First-principles data

transition-state theory on r2SCAN+rVV10 run on bare TiN(100) slab, reaction [C4H9S]* + Si2Cl6 → Cl* + [C4H9S]Si(SiCl3)Cl2 at a full inhibitor layer of butanethiol (bound by BuSH → C4H9S* + ½ H2; 5.6 per nm²), 1.78 nm² cell, gas at 10 Pa (remark: not checked against measurements; from a constrained structure, not a true saddle; the final products' energy is unknown; the reference layer relaxed to a lower form; the top may be a constrained point on the way into the layer; with estimated vibrations) finished: log10 of the net rate per site in s⁻¹ at 250 °C, ignoring competing reactions = -32.0, log10 of the net rate per site in s⁻¹ at 400 °C, ignoring competing reactions = -25.2, log10 of the net rate per site in s⁻¹ at 550 °C, ignoring competing reactions = -20.8
r2SCAN+rVV10 run on amorphous HfO2 with 6.7 OH per 100 Å² of surface, reaction C6H15OSi* + H2O → C6H16OSi + OH* at a full inhibitor layer of butyl(dimethylamino)dimethylsilane (bound by SiMe2(nBu)(NMe2) + H* → SiC6H15* + C2H7N; 2.5 per nm²), 1.19 nm² cell (remark: this method missed its lab check on layers' densities and losses; one patch of a glass that a learned potential made; other bonds change too) finished: final-state energy with products adsorbed, relative to reactants at infinite separation = -0.49 eV, reaction energy from the separated reactants to the separated products = 0.69 eV, energy cost of desorbing the volatile by-product = 1.18 eV
rev-vdW-DF2//r2SCAN+rVV10 run on Si(100)-(2×1), with one NH2 and one H on each dimer, and every NH2 on the same side of the row, reaction [C4H9S]* + HfCl4 → Cl* + [C4H9S]HfCl3 at a full inhibitor layer of butanethiol (bound by BuSH + NH2* → C4H9S* + NH3; 3.4 per nm²), 1.18 nm² cell (remark: not checked against measurements; an unconfirmed saddle) finished: transition-state energy relative to the separated reactants = 0.54 eV, activation barrier from the adsorbed state = 1.30 eV
rev-vdW-DF2//r2SCAN+rVV10 run on Ru (0001), bare, (tert-butylimido)tris(dimethylamido)tantalum adsorbed on a full inhibitor layer of butanethiol (bound by BuSH → C4H9S* + ½ H2; 5.7 per nm²), 1.57 nm² cell (remark: not checked against measurements) finished: non-dissociative adsorption energy (negative if bound) = -0.65 eV